Calculated properties

CdCoC2O6 [#148], neutral missing Co atom (v_Co), simulation box of 40 atoms by LC-ωPBE -> theoretical energy gap between occupied and unoccupied states 6.107 eV, net spin magnetic moment per cell 7 μB, maximum local spin moment 3.256 μB
CsSrSbBr6 [#149], neutral missing Br atom (v_Br), simulation box of 27 atoms by vdW-DF-cx -> theoretical energy gap between occupied and unoccupied states 0.765 eV
Rb2PdF2Cl2 [#25], neutral interstitial Cl (Cl_i), simulation box of 28 atoms by DD-r2SCANH -> theoretical energy gap between occupied and unoccupied states 2.963 eV, net spin magnetic moment per cell 1 μB, maximum local spin moment 0.855 μB
WMo2VTe8 [#187], neutral interstitial Mo (Mo_i), simulation box of 36 atoms by rVV10 -> theoretical energy gap between occupied and unoccupied states 0.000 eV
Cu2HgIn2S5 [#1] by PBEsol -> theoretical energy gap between occupied and unoccupied states 0.000 eV
kesterite-type Cu2ZnGeTe4, Na incorporated on the Cu sublattice (Na_Cu) (site 2 of 2), sublattice concentration 1/8 by PBE0+SOC -> theoretical energy gap between occupied and unoccupied states 1.240 eV
Mg2SiO4 [#227], Mo incorporated on the Mg sublattice (Mo_Mg), sublattice concentration 1/16 by HISS -> theoretical energy gap between occupied and unoccupied states 3.906 eV, net spin magnetic moment per cell 2 μB, maximum local spin moment 1.348 μB
InGa6As7 [#160], neutral missing Ga atom (v_Ga) (site 4 of 6), simulation box of 42 atoms by PBEsol (remark: doubtful: it relaxed to a cell whose proportions differ from the given one's by over 8%) -> theoretical energy gap between occupied and unoccupied states 0.000 eV
Cd2OS [#156] by AM05 -> theoretical energy gap between occupied and unoccupied states 0.000 eV
geikielite (MgTiO3) [R-3], Co substituting for Ti, 1 in 8 by PBEsol -> theoretical energy gap between occupied and unoccupied states 0.090 eV
stannite Cu2CdSnSe4, Ir incorporated on the Cu sublattice (Ir_Cu), sublattice concentration 1/8 by HSE06 (remark: doubtful: the moment doesn't fit the electron count, so bands are partly filled on this k-mesh) -> theoretical energy gap between occupied and unoccupied states 0.000 eV, net spin magnetic moment per cell 1.743 μB, maximum local spin moment 0.950 μB
Cd2Sn2PSb3 [#5], neutral missing Cd atom (v_Cd), simulation box of 32 atoms by rev-vdW-DF2 -> theoretical energy gap between occupied and unoccupied states 0.000 eV
K6Pt3Ge2C16N18 [#1], distant dopant pair by PBEsol -> theoretical energy gap between occupied and unoccupied states 0.686 eV
Lu2Si2O7 [C2/m], Mn substituting for Lu, 1 in 6 by r2SCAN+rVV10 -> theoretical energy gap between occupied and unoccupied states 1.093 eV
Hg2Zn3Se5 [#8], Te incorporated on the Se sublattice (Te_Se) (site 2 of 5), sublattice concentration 1/15 by PBEsol -> theoretical energy gap between occupied and unoccupied states 0.131 eV
Nb6Mn3O11 [#164], neutral interstitial Nb (Nb_i), simulation box of 40 atoms by r2SCAN+rVV10 (remark: not the ground state; doubtful: the moment doesn't fit the electron count, so bands are partly filled on this k-mesh) -> theoretical energy gap between occupied and unoccupied states 0.000 eV
Ta2NbVN4 [#187], Mn incorporated on the vanadium sublattice (Mn_V), sublattice concentration 1/4 by BEEF-vdW -> theoretical energy gap between occupied and unoccupied states 0.000 eV
Ag2CdSiS4 [#31], Sb incorporated on the Si sublattice (Sb_Si), sublattice concentration 1/4 by B3PW91 -> theoretical energy gap between occupied and unoccupied states 1.068 eV, net spin magnetic moment per cell 0.998 μB, maximum local spin moment 0.188 μB
MgZn4S3Te2 [Cm], neutral Te vacancy (next to 3 Mg and 1 Zn), 30-atom cell by LDA -> theoretical energy gap between occupied and unoccupied states 0.000 eV
B4P2AsSb [P-4m2], neutral P vacancy, 32-atom cell by r²SCAN -> theoretical energy gap between occupied and unoccupied states 0.000 eV
CaMgP [#139] by r²SCAN -> theoretical energy gap between occupied and unoccupied states 0.000 eV
YTl2BiS4 [#10], Sn incorporated on the Bi sublattice (Sn_Bi), sublattice concentration 1/4 by r2SCAN+rVV10+SOC -> theoretical energy gap between occupied and unoccupied states 0.000 eV
ZnHfN2 [P3m1], Ge substituting for N (6-fold site), 1 in 18 by mTASK (remark: doubtful) -> theoretical energy gap between occupied and unoccupied states 0.570 eV
monazite-type BiPO4 [#14], Si incorporated on the P sublattice (Si_P), 12.5% Si-doped by HSE06 (remark: doubtful: the run may have ended in a false, metastable or unconverged electronic or spin state) -> theoretical energy gap between occupied and unoccupied states 0.000 eV